Q: What does PBE force theorem, Monte Carlo give for orthorhombic Sr2CrRuO6 (space group Cmc2_1, orthorhombic) (transition: Curie)?
A: The Curie temperature by the force theorem is 664 K.

Task: estimate the DFT-HSE06 result for rhombohedral LuGeSe3 (space group R-3, rhombohedral).
Answer: calculated band gap 2.1 eV